Calculated properties

| formula | symmetry | case | method | remark | result |
|---|---|---|---|---|---|
| Si_2O≡Si dangling bond near the Si(001)/Al2O3 interface | - | 0.6 Å into the Si from interface 1, the upper (001) face of Si against Al2O3, total charge 0, reaction: Si-H + H′2 → Si-H′ + HH′ | r2SCAN meta-GGA | one path at one site in one model; the same calculation in HSE06 missed its lab check | forward reaction barrier 2.09 eV; Ea,rev 2.09 eV; energy of the final state relative to the initial state 0.00 eV |
| the gas-phase reaction vtms → Si(CH2)(CH3)2 + C2H4 | - | vtms: vinyltrimethylsilane, SiC5H12 | r²SCAN+rVV10//PBE0-D3(BJ) | not checked against measurements | ΔH_rxn at 298 K 222.1 kJ/mol |
| isolated Ca⁰–Kr⁰ atom pair | - | lowest electronic state found, head-on collision, by centre-of-mass energy | scalar-relativistic Hartree-Fock | not checked against measurements | r_min at 1 eV 2.686 Å; r_min at 3 eV 2.230 Å; r_min at 10 eV 1.833 Å; r_min at 30 eV 1.481 Å; r_min at 100 eV 1.103 Å; r_min at 300 eV 0.814 Å |
| polar orthorhombic (Pca21) HfO2 | - | (011) film at 0% biaxial strain | r²SCAN+rVV10 | - | effective coordination number of hafnium 6.8; mean Hf bond length 2.132 Å; effective coordination number of oxygen 3.4; mean O bond length 2.131 Å |
| aq. HO2⁻ oxidation of Si(OH)2F-SiH3 (Si-Si bond, Si cluster model) | - | 3 further explicit waters, etchant at 1 mol/L, multistep oxidation | ωB97M-V/SMD//B3LYP-D4 | this method missed its lab check | Gibbs energy change ΔG for forming the prereaction complex from the separated reactants at 25 °C -24.3 kJ/mol; Gibbs free energy of the first transition state (Si-O bond formation) relative to the separated reactants at 25 °C 1.3 kJ/mol; free energy of the adduct intermediate relative to the isolated reactants at 25 °C -30.2 kJ/mol; Gibbs free energy change from the separate reactants to transition state 2 (Si–O bond formation, Si–Si and O–O bond rupture, H transfer) at 25 °C 7.1 kJ/mol; Gibbs free energy change from the separated reactants to the product complex at 25 °C -567.8 kJ/mol |
| Ru-decorated Σ5 (210)[001] symmetric tilt grain boundary in bcc Mo | - | 1.13 solute atoms per nm² | RPBE | the same calculation in r2SCAN missed its lab check | minimum segregation energy over all sites, relative to the most stable bulk Mo site (negative if bound) -0.90 eV |
| single-atom Zn on a free-standing graphene monolayer with a C divacancy | - | - | r²SCAN+rVV10 | not checked against measurements | Eb for penetration through the sheet, from the most stable site 3.33 eV |
| ethanethiol on the bare MgO(100) surface | - | coverage 0.71 per nm², intact | r²SCAN+rVV10 | not checked against measurements | adsorption energy, defined as E(adsorbate/surface) − E(surface) − E(free adsorbate) -0.54 eV |
| 4H-SiC | P63mc | N on C's site next to interstitial H, 4H polytype, charge +1, spin 1/2, on the quasi-cubic site of C, about Cs symmetry, nucleus: N with 4 Si at 1.89 to 1.92 Å, part of the defect, 2.3 Å from the atom with the most spin | HSE06 hybrid DFT | this charge is never the stable one | ¹⁴N HFC principal value Aii (lowest in magnitude) 6.18 MHz; intermediate-magnitude principal value of the ¹⁴N hyperfine tensor 6.20 MHz; ¹⁴N HFC tensor principal value of greatest magnitude 9.96 MHz; core-polarization correction to the ¹⁴N Fermi-contact hyperfine coupling -0.84 MHz |
| amorphous Ga-Zn oxide (Ga:Zn = 2:1) | - | O atom (bonded to 2 Ga and 1 Zn at 1.83 to 1.99 Å) (the lower in coupling of 2 such), defect-free, quenched sample 1 | r2SCAN meta-GGA | such values missed their lab check; a learned potential made the glass; the sign means little, as η is near 1 | ¹⁷O C_Q -4.84 MHz; ηQ 0.95 |
| pristine Co(0001) against a methylated amorphous SiO2 model of SiOCH bearing 2.8 Si-CH3 and 1.4 OH groups per nm² | - | initial uptake of bis(ethylcyclopentadienyl)ruthenium after the inhibitor ethanol (100 Pa; a layer with a one-molecule gap in each cell wherever it stays), precursor at 10 Pa | transition-state theory on optB88-vdW//r²SCAN+rVV10 (no better than guessing on published processes) | r2SCAN+rVV10 missed its lab check on sticking probabilities; first steps on ideal surfaces, not a film's selectivity; one patch of a glass that a learned potential made; the limits are for a further step that takes 1 s or no time; the slab may have a lower form; this approach missed its lab check on selectivity; uptake on Co(0001) is rough; uptake on SiOCH is rough | lower limit of log10 of the uptake-rate ratio Co(0001)/SiOCH at 150 °C 1.4; log10(uptake rate on Co(0001) / uptake rate on SiOCH) at 150 °C, upper limit 5.0 |
| HfNiP | Pnma | r2SCAN structure, axes b < a < c | DFT (PBEsol) | - | ρ₀λ product along a (constant mean free path approximation) 15.0 ×10⁻¹⁶ Ω m²; product of bulk resistivity and electron mean free path for current along b, with constant mean free path 29.3 ×10⁻¹⁶ Ω m²; (ρ₀λ)_c, constant mean free path 22.2 ×10⁻¹⁶ Ω m²; constant-mean-free-path ρλ (harmonic mean over the three principal axes) 20.6 ×10⁻¹⁶ Ω m² |